First-principles data

When Nb on Zr's site next to Y on Zr's site in monoclinic ZrO2 (P21/c) (charge -1, spin 1/2, about C1 symmetry, nucleus: Y with 7 O at 2.18 to 2.37 Å, part of the defect, 3.33 Å from the atom with the most spin) is calculated with r²SCAN on HSE06 geometries, the net spin within the atom's Voronoi cell is 0.000 electrons.